Computed values

Formula  Symmetry  Method  Remark  Formation energy [eV per atom]  observed
CaAl2O4  P21/m  LDA  doubtful: it includes the strain energy of another functional's geometry  -3.50  CaAl2O4 (P21/c): formation enthalpy = -556.18 kcal/mol (298 K)